Calculated properties

Nb₂O₅ (amorphous), reaction Nb-O + NH3 → Nb-NH2 + H-O of one molecule with one Nb-O bond, post-reaction structure for a 2.05 Å scissile bond chosen as representative, where the attacked niobium had 7 O ligands and the leaving oxygen bound 2 Nb at 110° to the bond
functional: r²SCAN+rVV10
remark: a learned potential made the glass; other bonds change too; the attacked bond doesn't fully break
Bader charge of the attacked Nb: 2.84 e
Bader charge of the leaving O: -1.24 e
Bader charge of the molecule's N: -1.28 e
Bader charge of the transferred H: 0.66 e